{"compound": "HfNbFe4", "space_group": "F-43m", "system": "(111) surface", "method": "DFT (r2SCAN)", "E_surf [J m⁻²]": 2.65}
{"compound": "La₆ZnSi₂ (lanthanum zinc silicide)", "space_group": "P6̄2m", "system": "(112̄0) surface plane", "method": "DFT (r2SCAN)", "E_surf [J m⁻²]": 0.85}
{"compound": "Cu2CdSiSe3S", "space_group": "Cm", "system": "(010) surface", "method": "DFT (r2SCAN)", "E_surf [J m⁻²]": 0.54}
{"compound": "BiCuTe2", "space_group": "Pnma", "system": "(001) surface", "method": "r2SCAN+rVV10", "E_surf [J m⁻²]": 0.28}
{"compound": "Zr-Rh-Cu compound ZrRhCu₂", "space_group": "Pmmn", "system": "(100) surface plane", "method": "r2SCAN+rVV10", "E_surf [J m⁻²]": 2.23}
{"compound": "ZnBe2Te3", "space_group": "Cc", "system": "(22-1) surface", "method": "DFT (r2SCAN)", "E_surf [J m⁻²]": 0.53}
{"compound": "LiCaMgSiN₃", "space_group": "C2/m", "system": "(111) surface plane", "method": "DFT (r2SCAN)", "E_surf [J m⁻²]": 1.35}
{"compound": "YZr₄N₆ (yttrium zirconium nitride)", "space_group": "C2/m", "system": "(101̄) surface plane", "method": "DFT (r2SCAN)", "E_surf [J m⁻²]": 0.99}
{"compound": "Sc₃AuO (scandium gold oxide)", "space_group": "I4/mcm", "system": "(211) surface plane", "method": "r2SCAN+rVV10", "E_surf [J m⁻²]": 1.82}
{"compound": "Sc₇Si₂Te₂", "space_group": "Imm2", "system": "(010) surface plane", "method": "DFT (r2SCAN)", "E_surf [J m⁻²]": 0.79}
{"compound": "Ba3MoN3", "space_group": "P63/m", "system": "(11-22) surface", "method": "DFT (r2SCAN)", "E_surf [J m⁻²]": 0.67}
{"compound": "Ca4SiN4", "space_group": "P21/c", "system": "(110) surface", "method": "DFT (r2SCAN)", "E_surf [J m⁻²]": 1.18}
{"compound": "La₃AlO₆ (lanthanum aluminum oxide)", "space_group": "Cmc2₁", "system": "(110) surface plane", "method": "DFT (r2SCAN)", "E_surf [J m⁻²]": 0.89}
{"compound": "AlSiSe₃", "space_group": "P3̄1m", "system": "(0001) surface plane", "method": "DFT (r2SCAN)", "E_surf [J m⁻²]": 0.03}
{"compound": "tantalum monoarsenide (TaAs)", "space_group": "I4₁md", "system": "(107) surface plane", "method": "DFT (r2SCAN)", "E_surf [J m⁻²]": 2.15}
{"compound": "TiVB₃ (titanium vanadium boride)", "space_group": "Cmcm", "system": "(170) surface plane", "method": "DFT (r2SCAN)", "E_surf [J m⁻²]": 3.48}